Simulation summary

| Compound | Space group | System | Theory | Remark | Result | measured |
|---|---|---|---|---|---|---|
| Al1 Ti2 | P-62m | - | SG4 | - | average DOS within approximately ±0.4 eV of the Fermi level 0.866 states/eV per atom | - |
| germanium disulfide (GeS2) | Fdd2 | point defect Li_Ge (site 1 of 2), 1 in 12 | N12 | - | calculated largest spacing between adjacent energy levels near the Fermi level 1.613 eV; calculated highest occupied to lowest unoccupied eigenvalue gap 0.000 eV | undoped GeS2 (amorphous): optical gap 3.15 eV |
| H2PbAlO2F3 | P-1 | - | PBEsol | - | formation energy from the elements -2.29 eV per atom | - |
| Cr1 Pd3 | Fmmm | point defect V_Pd⁰ (site 1 of 3), 32-atom cell, Pd-rich | HSE06 | doubtful: it includes the strain energy of another functional's geometry | defect formation energy 1.38 eV | - |
| WMoSe2Te2 | Pmm2 | - | r²SCAN+D3(BJ) | - | lattice parameter a 3.419 Å; cell length b 13.71 Å; c lattice constant 5.906 Å | - |
| BaMnAs2O8 | C2/m | - | PBEsol | not the ground state | bulk modulus K 64 GPa | - |
| Sc2InF7 | Cmmm | neutral F interstitial, 30-atom cell | r2SCAN | - | cell spin magnetic moment 1 Bohr magnetons; maximum local spin moment 0.265 Bohr magnetons | - |
| Nb4 Rh1 Ta3 | P4/mmm | (110) face, 11.5 Å film | HISS | - | work function φ 4.64 eV | - |
| Cd5S3Te2 | R3m | - | Stillinger-Weber (force field) | - | bulk modulus K 51 GPa | - |
| Be2 Cd2 S7 Zn3 | Cm | point defect V_Be⁰ (site 1 of 2), 42-atom cell, from the pure elements | r2SCAN | - | defect formation energy 4.72 eV | - |
| B2 LaAg | - | (110) face, 10.6 Å film | HSE06 | - | calculated band gap 0.00 eV | bulk LaAg (Pm-3m): band gap 0 eV (a metal, no gap) |
| Mo1 Se3 Te1 Ti1 | P3m1 | point defect P_Se (site 2 of 3), 1 in 12 | rVV10 | - | substitution energy E_sub 0.94 eV | - |
| Cu2 Ga1 In1 Te4 | I-42m | point defect Si_Ga, 1 in 4 | HSE06 | doubtful: it includes the strain energy of another functional's geometry | substitution energy E_sub 1.94 eV | - |
| Ca2Mg3Ir | P63/mmc | - | mBEEF | - | average DOS within approximately ±0.4 eV of the Fermi level 0.563 states/eV per atom | - |
| Al3 Ni2 Pd1 | P4/mmm | - | PET-OMat-S (machine-learned potential) | - | volume per atom 12.9 Å^3/atom | - |
| BaAg2Sn2 | I4/mmm | Ca substituting for Ba, 1 in 5 | PBEsol | - | substitution energy E_sub 0.69 eV | - |